First-principles data

InAl3Sb3As (Pmc21, #26) by DFT-HSE06 -> calculated band gap E_g 1.1 eV
Sc2NiSi6 (Cmmm, #65), (151) slab, non-spin-polarized by DFT-r2SCAN -> surface energy σ 1.4 J/m^2